At the r2SCAN+SOC level, TiZnSi [Cmcm] shows an electronic density of states near the Fermi level (within about 0.2 eV) of 0.584 states/eV per atom.
At the HSE level, CaLaPS [R3m] shows a calculated bandgap of 1.48 eV.
At the r²SCAN level, BaCa2Y [P4/mmm] shows an electronic density of states near the Fermi level (within about 0.2 eV) of 1.319 states/eV per atom, a mean Fermi speed of 1.785 10⁵ m/s, an intraband plasma frequency ω_p (isotropic average) of 2.046 eV, a free-carrier plasma energy in the ab plane of 2.204 eV, a c-axis Drude plasma frequency of 1.686 eV and a bulk resistivity × MFP, directional mean of 27.93 10⁻¹⁶ Ω m².
At the B3LYP level, CuMn2InTe4 [I-42m] (remark: without LO-TO splitting) shows a top zone-centre optical mode of 180 cm^-1.
At the GGA-PBEsol level, Au2Cu3In [P-6m2] (lattice fixed to that of Au2Ag3In) (remark: doubtful: a control may not isolate what it is meant to, or may not be quite as described) shows an electronic density of states near the Fermi level (within about 0.2 eV) of 0.314 states/eV per atom, an intraband plasma frequency ω_p (isotropic average) of 6.969 eV, a free-carrier plasma energy in the ab plane of 7.392 eV, a c-axis Drude plasma frequency of 6.035 eV, a bulk resistivity × MFP, directional mean of 10.35 10⁻¹⁶ Ω m² and an ab-plane ρ × λ of 9.088 10⁻¹⁶ Ω m².
According to PBEsol+U, EuAg2Si2 [I4/mmm] has a magnetic moment per atom of 1.40 μ_B/atom.
According to HSE, Rb2AuBr [R-3m] has a calculated E_g (direct) of 3.579 eV.
According to GGA-PBEsol, SrAl2Te2Se2 [Pnc2] (remark: without LO-TO splitting) has a top zone-centre optical mode of 400 cm^-1.
At the DFT-LDA level, CaZn4 [I4/mmm] shows a ΔE_f of -0.16 eV atom⁻¹.
According to PET-OMat-S (machine-learned potential), TaPt [Pmma] has a ΔE_f of -0.64 eV atom⁻¹.
At the r2SCAN+D3(BJ) level, Ag2Pd3Sn2 [R3m] shows a volume of 18.0 A^3/atom.
At the BEEF-vdW level, ScTiW4 [F-43m] (remark: without LO-TO splitting) shows a top zone-centre optical mode of 265 cm^-1.
According to BEEF-vdW, Sn2Se [P63/mmc] has a lowest optical phonon frequency at Γ (imaginary shown as negative) of -79.78 cm^-1.
At the HSE level, Ni4Zn3Al [I4/mmm] (pressurized to 5 GPa) (remark: without LO-TO splitting) shows a top zone-centre optical mode of 341 cm^-1.
According to r²SCAN, Sr2LuSbO6 [C2/m] (on the lattice of Sr2LuBiO6) has a ⟨d_NN⟩ of 2.152 angstrom and a mean bond length between the Sb site and its 6 nearest neighbours of 2.014 angstrom.
According to DFT-LDA, Ca2SnGeS4 [P2/m] has a K_0 of 68 GPa.
According to GGA-PBEsol, Mg2ScAg3 [P4/mmm] has a volume of 18.3 A^3/atom.
According to AM05, V3NbN4 [Pmm2] has an electronic density of states near the Fermi level (within about 0.2 eV) of 0.163 states/eV per atom.
At the rVV10 level, AuPS2 [Cm] (+2.4% axial strain along [001] at fixed cross-section) (remark: without LO-TO splitting) shows a top zone-centre optical mode of 621 cm^-1.
According to AM05, VCr2SiC4 [P3m1] has a ΔE_f of 0.25 eV atom⁻¹.
At the HSE level, Y6AlGaSe4 [C2/m] (under biaxial strain of +1.5% in the (001) plane) shows a volume of 25.1 A^3/atom.
According to r²SCAN, Na2ZnGeCl6 [R3] (remark: without LO-TO splitting) has a top zone-centre optical mode of 342 cm^-1.
According to PET-OMAD-S (machine-learned potential), InGa2AlAs4 [Pmm2] (under biaxial strain of +0.8% in the (001) plane) has an energy difference ΔE with respect to the unstrained lattice of 0.817 meV/atom and an average in-plane stress (tensile positive) of 0.676 GPa.
At the HSE level, SrCaY2Au4Zn4 [C2/m] shows a calculated bandgap of 0.00 eV.
At the GGA-PBEsol level, TiIrAs [P-62m] shows a K_0 of 215 GPa.
According to OFR2, TiCo2Al3 [P4/mmm] has an electronic density of states near the Fermi level (within about 0.2 eV) of 0.506 states/eV per atom.
At the HSE level, SrZnSb [C2/m] shows a mean bond length between the Sb site and its 3 nearest neighbours of 2.861 angstrom.
At the r2SCAN+SOC level, YAgSSe [Cmm2] shows a volume of 23.2 A^3/atom.
At the r2SCAN+rVV10 level, NaFe2IO6 [R3] shows a volume of 11.8 A^3/atom.
According to DFT-LDA, Tl3RbS2 [P-4m2] (pressurized to 0.5 GPa) (remark: without LO-TO splitting) has a top zone-centre optical mode of 195 cm^-1.
According to GW (G0W0@r2SCAN), SrInS2Cl [C2/m] (lattice fixed to that of SrBiS2Cl) has a calculated bandgap of 2.63 eV.
At the r²SCAN level, Sr2MgAlIn2 [Cm] (+1.5% [010] uniaxial strain) (remark: without LO-TO splitting) shows a top zone-centre optical mode of 232 cm^-1.